DFT results

W3MoSe8 (space group Imm2) / GFN1-xTB (tight binding) (remark: doubtful) / electron effective mass m*: 0.72 m0
CGe2Si2 (space group R3m), -2% biaxial strain in the (0001) plane / MACE-MPA-0 (machine-learned potential) / strain-induced change in total energy: 5.079 meV per atom / avg. in-plane stress (+ = tension): -2.259 GPa